We ran r2SCAN, with a core hole on Tl2Pd5Se6 (space group No. 164) (element: Pd) and found that its mean Pd 3d5/2 binding energy with a core hole is 336.22 eV and its range of the Pd 3d5/2 binding energies over the sites is 1.39 eV.
When half-Heusler YPdBi (space group F-43m) (element: Pd) is calculated with r2SCAN, with a core hole, the mean Pd 3d5/2 binding energy with a core hole is 337.22 eV and the range of the Pd 3d5/2 binding energies over the sites is 0.00 eV.